Calculated properties

* In2GaP2As (Cm), Pb_In (next to 1 As and 3 P), 1 out of 12: DFT-PBEsol (remark: doubtful) net spin moment of the cell 0.325 μB, largest spin moment on one atom 0.032 μB
* CuSiAsS (R3m), (11-20) facet, 7.5-Å-thick slab: PET-OMAD-S (machine-learned potential) surface energy 0.59 J/m²
* Fe5Co2Ni5 (C2/m): BEEF-vdW (remark: doubtful: it includes the strain energy of another functional's geometry) formation energy -0.01 eV per atom
* VN (I41md), (110) surface, 6.6 Å film: DFT (r2SCAN) surface energy 3.30 J/m²
* ordered Ga0.75Al0.25N (Pmm2), Si_N (next to 1 Al and 3 Ga), 1 out of 16: DFT (r2SCAN) net spin moment of the cell 1 μB, largest spin moment on one atom 0.240 μB
* TaVAl (Imma), Ta_V^{0}, supercell of 36 atoms: MS-B86bl density of states within about 0.4 eV of the Fermi level 0.772 states/eV per atom
* Cd5HgSe6 (Cm), I substituting for Se (site 4 of 6), 1 in 18: r2SCAN+rVV10 (remark: doubtful: it includes the strain energy of another functional's geometry) substitution energy 0.80 eV
* Ti3Pt5 (P4/mmm), v_Pt^{0} (next to 2 Pt and 8 Ti), supercell of 32 atoms: rSCAN density of states within about 0.4 eV of the Fermi level 0.521 states/eV per atom
* AuCu2Zn (Pmm2), (110) facet, 8.7-Å-thick slab: HSE12s (remark: doubtful) density of states within about 0.2 eV of the Fermi level 0.267 states/eV per atom
* Sr3NBi (Pm-3m): PET-MAD-S 1.6 (machine-learned potential) longitudinal speed of sound in a polycrystal 4.072 km/s, transverse speed of sound in a polycrystal 2.540 km/s, elastic Debye temperature 272.9 K
* CaPb3Ge2O8 (C2): SevenNet-0 (machine-learned potential) formation energy -1.72 eV per atom
* NbS2F2 (P-1): rVV10 (remark: doubtful) hole mass (harmonic mean over directions) 3.856 m_e